TASK gives a Si vacancy defect near the (001) Si/HfO2 interface (4.6 Å into the Si from interface 2, the lower (001) face of Si against HfO2, at a site bonded to 4 Si) (remark: one site in one model; a nearby site is lower; a lower state of another sort isn't counted; the defect moves or rebonds away from this site; not converged with the cell's size; the same calculation in HSE06 missed its lab check) a thermodynamic charge-state transition energy (0/-1) from the top of the silicon valence band of 0.81 eV and a thermodynamic charge-state transition energy (-1/-2) from the top of the silicon valence band of 0.90 eV.
TASK gives an O vacancy near the interface of Hf0.5Zr0.5O2/SiO2 on Si(001) (0.1 Å into the amorphous Hf0.5Zr0.5O2 from interface 2, the first interface of SiO2 with Hf0.5Zr0.5O2, at a site bonded to 1 Si + 2 Zr) (remark: one site in one model; one charge is only metastable; the glass itself may hold the carrier; not converged with the cell's size; the same calculation in HSE06 missed its lab check) a thermodynamic charge-state transition energy (0/-1) from the top of the silicon valence band of 1.05 eV.